GaAlAs2 (Cm)
functional: LDA
E_form: -0.39 eV atom⁻¹

Ta6ZrC7 (R-3m), +2% [0001] uniaxial strain, lateral dimensions fixed
functional: PBEsol
density of states within about 0.4 eV of the Fermi energy: 0.303 states/eV per atom
strain energy: 7.850 meV/atom
uniaxial stress (tension positive): 11.05 GPa

TaWN2 (Imm2), +1% biaxial strain in the (001) plane
functional: PBE
density of states within about 0.2 eV of the Fermi energy: 0.362 states/eV per atom
⟨vF⟩: 5.273 10⁵ m/s
strain energy: 4.909 meV/atom
mean in-plane stress σ∥ (positive = tensile): 7.418 GPa

AlSiGeTaO8 (I-4m2), -0.5% (001) biaxial strain
functional: GLLB-SC
directional harmonic mean hole mass ⟨1/mh*⟩⁻¹: 1.696 mₑ

Ge3Si (P3m1), -1% uniaxial strain along [0001]
functional: GFN1-xTB (tight binding)
atomic volume: 23.6 Å^3/atom

AlBNAs (R3m)
functional: PBEsol
density of states within about 0.2 eV of the Fermi energy: 0.148 states/eV per atom

GaTlPAs (P3m1)
functional: PBEsol
remark: doubtful
density of states within about 0.2 eV of the Fermi energy: 0.043 states/eV per atom

ZrSi2O6 (C2), +2% [100] uniaxial strain, lateral dimensions fixed
functional: RPBE
calculated band-gap energy: 5.18 eV